formula; symmetry; system; functional; remark; result
baddeleyite-type HfO2; -; N_i defect, chemical potentials referenced to the elemental phases; HSE; "a lower state may be missing; not checked against measurements"; "formation energy with Fermi level in mid gap 4.66 eV; most stable charge with Fermi level in mid gap -1 e; formation energy with Fermi level at valence band top (charge +3) -0.55 eV; formation energy with Fermi level at valence band top (charge +2) 0.41 eV; formation energy with Fermi level at valence band top (charge +1) 2.42 eV; formation energy with Fermi level at valence band top (charge 0) 4.93 eV"
rutile O2Sn; P4_2/mnm; Ca_Sn defect, chemical potentials referenced to the elemental phases; r2SCAN with HSE06 band edges + a polaron self-interaction correction; not checked against measurements; "formation energy with Fermi level in mid gap 1.92 eV; most stable charge with Fermi level in mid gap -1 e"
Ga1 In1 O4 Zn1; R3m, no. 160; K substituting for Zn, μi = μi(pure element) for every species; rev-vdW-DF2 with HSE06 band edges; not checked against measurements; "formation energy with Fermi level in mid gap 2.86 eV; most stable charge with Fermi level in mid gap -1 e"
4H-CSi; -; Er at the C position, site 2a, first shell 4 × Si at 1.89 Å on average, μi = μi(elemental); r2SCAN with HSE06 band edges; "not converged with the cell's size; the guest's 4f shell is frozen; not checked against measurements"; "formation energy with Fermi level in mid gap 9.12 eV; most stable charge with Fermi level in mid gap 2 e"
zinc-blende InP; F-43m; Re on In's site, with the pure elements as reservoirs; rev-vdW-DF2 with HSE06 band edges; not checked against measurements; "formation energy with Fermi level in mid gap 2.11 eV; most stable charge with Fermi level in mid gap 0.00 e"
alpha-Al2O3; R-3c; Co_Al defect, chemical potentials referenced to the elemental phases; r2SCAN with HSE06 band edges; not checked against measurements; "formation energy with Fermi level in mid gap 5.11 eV; most stable charge with Fermi level in mid gap -1 e"
hexagonal La2O3; -; W_i defect, chemical potentials referenced to the elemental phases; HSE; "a lower state may be missing; a hybrid suits this metal reservoir poorly; not checked against measurements"; "formation energy with Fermi level in mid gap 3.59 eV; most stable charge with Fermi level in mid gap 4 e; formation energy with Fermi level at valence band top (charge +4) -6.96 eV; formation energy with Fermi level at valence band top (charge +2) -0.95 eV; formation energy with Fermi level at valence band top (charge +1) 2.49 eV; formation energy with Fermi level at valence band top (charge 0) 6.59 eV"
CuAu-ordered Ga0.5Al0.5As; P-4m2; W_Al defect, chemically ordered alloy, elemental reservoirs (Δμ_i = 0 for all species); r2SCAN with HSE06 band edges; not checked against measurements; "formation energy with Fermi level in mid gap 3.77 eV; most stable charge with Fermi level in mid gap 1 e"
α-As2Se3; -; Mo_i defect, chemical potentials referenced to the elemental phases; r2SCAN+rVV10 with HSE06 band edges; "a lower state may be missing; not checked against measurements"; "formation energy with Fermi level in mid gap 1.22 eV; most stable charge with Fermi level in mid gap 0.00 e"
hexagonal BN; -; Pt_i defect, chemical potentials referenced to the elemental phases; HSE; "a lower state may be missing; a hybrid suits this metal reservoir poorly; not checked against measurements"; "formation energy with Fermi level in mid gap 3.97 eV; most stable charge with Fermi level in mid gap 0.00 e; formation energy with Fermi level at valence band top (charge +2) 2.44 eV; formation energy with Fermi level at valence band top (charge +1) 2.67 eV; formation energy with Fermi level at valence band top (charge 0) 3.97 eV; formation energy with Fermi level at valence band top (charge -2) 12.91 eV"
zircon-type HfO4Si; -; K_i defect, chemical potentials referenced to the elemental phases; rev-vdW-DF2 with HSE06 band edges; "a lower state may be missing; not checked against measurements"; "formation energy with Fermi level in mid gap 5.09 eV; most stable charge with Fermi level in mid gap 1 e"
tetragonal perovskite O3PbTi; -; Mo_Ti defect, chemical potentials referenced to the elemental phases; HSE; "a hybrid suits this metal reservoir poorly; not checked against measurements"; "formation energy with Fermi level in mid gap 3.94 eV; most stable charge with Fermi level in mid gap 1 e; formation energy with Fermi level at valence band top (charge +2) 0.82 eV; formation energy with Fermi level at valence band top (charge +1) 2.36 eV; formation energy with Fermi level at valence band top (charge 0) 4.75 eV"
zinc-blende AsIn; F-43m; Sn_In defect, chemical potentials referenced to the elemental phases; r2SCAN+rVV10 with HSE06 band edges; not checked against measurements; "formation energy with Fermi level in mid gap 0.24 eV; most stable charge with Fermi level in mid gap 1 e"
bixbyite O3Y2; -; Sc_Y defect, Wyckoff site 8a, coordination number 6 with O ligands, mean distance 2.28 Å, each chemical potential equal to the energy per atom of the pure element; HSE; "a hybrid suits this metal reservoir poorly; not checked against measurements"; "formation energy with Fermi level in mid gap 0.27 eV; most stable charge with Fermi level in mid gap 0.00 e; formation energy with Fermi level at valence band top (charge 0) 0.27 eV"
2H-WS2; P63/mmc; La on W's site, with the pure elements as reservoirs; HSE; "not converged with the cell's size; a hybrid suits this metal reservoir poorly; not checked against measurements"; "formation energy with Fermi level in mid gap 2.04 eV; most stable charge with Fermi level in mid gap -2 e; formation energy with Fermi level at valence band top (charge 0) 2.57 eV; formation energy with Fermi level at valence band top (charge -1) 2.90 eV; formation energy with Fermi level at valence band top (charge -2) 3.63 eV"
tetragonal perovskite BaO3Ti; -; La_Ti defect, chemical potentials referenced to the elemental phases; r2SCAN with HSE06 band edges; "the perfect host is probably unstable at 0 K; not checked against measurements"; "formation energy with Fermi level in mid gap 2.84 eV; most stable charge with Fermi level in mid gap -1 e"
ferroelectric LiNbO3; -; Cr_i defect, chemical potentials referenced to the elemental phases; rev-vdW-DF2 with HSE06 band edges; "a lower state may be missing; the guest may have taken a host atom's site; not checked against measurements"; "formation energy with Fermi level in mid gap -2.79 eV; most stable charge with Fermi level in mid gap 3 e"
1T-HfS2; -; W_i defect, chemical potentials referenced to the elemental phases; HSE; "a lower state may be missing; a hybrid suits this metal reservoir poorly; not checked against measurements"; "formation energy with Fermi level in mid gap 0.77 eV; most stable charge with Fermi level in mid gap 2 e; formation energy with Fermi level at valence band top (charge +3) -1.95 eV; formation energy with Fermi level at valence band top (charge +2) -1.06 eV; formation energy with Fermi level at valence band top (charge +1) 0.62 eV"
zinc-blende CdTe; F-43m; Sn on Te's site, with the pure elements as reservoirs; r2SCAN+rVV10 with HSE06 band edges; not checked against measurements; "formation energy with Fermi level in mid gap 3.00 eV; most stable charge with Fermi level in mid gap 0.00 e"
ferroelectric LiO3Ta; -; Mo_Li defect, chemical potentials referenced to the elemental phases; rev-vdW-DF2 with HSE06 band edges; "an unsure finite-size correction; not checked against measurements"; "formation energy with Fermi level in mid gap 1.12 eV; most stable charge with Fermi level in mid gap 4 e"
2H-Se2W; -; Br_Se defect, chemical potentials referenced to the elemental phases; HSE; not checked against measurements; "formation energy with Fermi level in mid gap 1.54 eV; most stable charge with Fermi level in mid gap 1 e; formation energy with Fermi level at valence band top (charge +1) 0.78 eV"
zinc-blende AlP; F-43m; W_Al defect, chemical potentials referenced to the elemental phases; rev-vdW-DF2 with HSE06 band edges; not checked against measurements; "formation energy with Fermi level in mid gap 3.56 eV; most stable charge with Fermi level in mid gap 1 e"
rutile GeO2; P42/mnm; Ce on Ge's site, with the pure elements as reservoirs; r2SCAN with HSE06 band edges; not checked against measurements; "formation energy with Fermi level in mid gap -2.09 eV; most stable charge with Fermi level in mid gap 0.00 e"
zinc-blende GaP; F-43m; Fe_i defect, chemical potentials referenced to the elemental phases; rev-vdW-DF2 with HSE06 band edges; "a lower state may be missing; not checked against measurements"; "formation energy with Fermi level in mid gap 2.65 eV; most stable charge with Fermi level in mid gap 1 e"